First-principles data

reaction Mo(PhMe)2(g) + 7 chd(g) → Mo(s) + 28/3 C6H6(g) + 8 H2(g), chd: 1,3-cyclohexadiene
functional: optB88-vdW//rev-vdW-DF2
remark: this method missed its lab check, putting depositions too far uphill
reaction energy (electronic): -1.98 eV
Gibbs free energy of reaction at 200 °C and 1 bar partial pressure of each gas: -8.87 eV
Gibbs free energy of reaction at 300 °C and 1 bar partial pressure of each gas: -9.97 eV
Gibbs free energy of reaction at 400 °C and 1 bar partial pressure of each gas: -11.09 eV

pristine Cu(111), reaction phenol → OPh* + H* (by O-H scission), surface cell area 0.88 nm²
functional: r²SCAN+rVV10
remark: this method missed its lab check on barriers
surface reaction barrier starting from the adsorbed state: 0.75 eV
TS energy relative to separated reactants: -0.21 eV

pristine (001) facet of C54-type TiSi₂, F atom (in F4Mo; bonded to Mo; one of 2 alike) of reacted MoF6 (split into F4Mo (on Si and Ti) and 2 × F (on Ti)), areal coverage of 0.64 per square nanometer
functional: r²SCAN on r²SCAN+rVV10 geometries
remark: the thin slab distorts; the surface is metastable, as it has a lower form; other products may be lower
Q_Bader of F (ground state): -0.63 e
Bader charge on F in the core-hole state, including the charge of the hole: 0.00 e
change in adsorbate Bader electron population from the ground state to the core-hole state (overestimates electron transfer): 0.78

loss of Cl⁻ from CuCl₂ on gas-phase electron attachment to leave neutral CuCl
functional: B2GP-PLYP-D3(BJ)//ωB97X-D3(BJ)
remark: not checked against measurements; the double hybrid and the other functionals disagree
Eth (thermochemical, 0 K): -1.67 eV